DFT results

crystal  symmetry  case  functional  remark  result
RbLaIn2Cl6  R3  +0.8% biaxial strain in the (10-10) plane  r2SCAN+rVV10+SOC  -  strain energy 0.076 meV per atom; direction-averaged in-plane stress σip (positive for tension) 0.057 GPa
Na2TiCl6  P-3m1  -  PBEsol  without LO-TO splitting  maximum zone-center phonon frequency (no LO-TO splitting) 350 cm-1